solid Cr(C10H9)2 (C10H9 has SMILES Cc1cc2cccc[c-]2c1), molecular crystal, space group P21/c, 2 formula units per primitive cell by r2SCAN-D4//rev-vdW-DF2 (remark: the same calculation in rev-vdW-DF2 missed its lab check on differences between like compounds) -> electronic sublimation energy (no vibrational corrections) 114.3 kJ mol⁻¹, heat of sublimation at 298 K 109.4 kJ mol⁻¹, D4 contribution to ΔE_sub (static) 74.2 kJ mol⁻¹